Calculated properties

## trigonal GaHSiSr in #156, (11-20)-oriented surface, film thickness 8.4 Å
PBE results
E_vac − E_VBM: 4.06 eV

## tetragonal Ba2O6TiZr in #99, neutral oxygen vacancy (next to 1 Ti), 30-atom cell, chemical potentials of the pure elements
PBEsol results
E_form: 5.60 eV

## α-cristobalite-like carbon dioxide, (100)-oriented surface, film thickness 8.2 Å
LDA results
E_vac − E_VBM: 9.65 eV

## rhombohedral BiSb3V6 in #160
MS2 results
density of states within about 0.4 eV of the Fermi energy: 0.761 states/eV per atom

## orthorhombic CrGe2Si2W in #38, (010)-oriented surface, film thickness 9.1 Å
vdW-DF-C09 results
remark: doubtful: it includes the strain energy of another functional's geometry
surface formation energy: 2.27 J/m^2

## tetragonal AsCoLi in #129
PW91 results
remark: doubtful
density of states within about 0.4 eV of the Fermi energy: 0.629 states/eV per atom

## monoclinic germanium phosphide in #12, free-standing 2D crystal, 2-layer-thick film
PBE+rVV10L results
remark: doubtful: the k-mesh, or the interpolation on it, may be too coarse
CBM depth below vacuum: 4.38 eV

## CsAgF3 in I4/mcm
MS2 results
remark: doubtful: it includes the strain energy of another functional's geometry
ΔHf: -1.79 eV/atom

## orthorhombic AsB3Sb2 in #44, (100)-oriented surface, film thickness 7.2 Å
LDA results
CBM depth below vacuum: 4.77 eV

## monoclinic S3Se2Te3Zn8 in #6
PBE results
mass per unit volume: 4.970 g/cm3
mean nearest-neighbor separation: 2.454 Å
lattice parameter a: 7.079 Å
unit-cell edge length b: 4.099 Å
c: 13.57 Å
lattice parameter β (conventional cell): 100.2 degrees

## cubic In3N4Y in #221, silicon-for-nitrogen substitution (next to 4 In and 2 Y), 1/16 substitution
LDA results
density of states within about 0.4 eV of the Fermi energy: 0.196 states/eV per atom

## ferroelectric orthorhombic hafnium dioxide, nitrogen-for-oxygen substitution (3-fold site), N doping level: 6.25%
PBEsol results
total magnetic moment per cell: 1 μB
largest single-site spin moment (m_max): 0.495 μB